formula & symmetry & case & method & result \\
\hline
BeHg3S4 & Amm2 & - & mBEEF & enthalpy of formation -0.3 eV per atom \\
NbAlO4 & C2/c, no. 15 & (010) surface, 10.1-Å-thick slab & LAK & ionisation energy 7.3 eV \\
ZnNiRhV & P4mm, no. 99 & (110) surface, 7.7-Å-thick slab & SCAN+rVV10 & work function φ 5.0 eV \\
Al2Fe3B2 & Cmmm, no. 65 & (100) surface, 4.3-Å-thick slab & SevenNet-0 (machine-learned potential) & surface energy γ 2.6 J/m² \\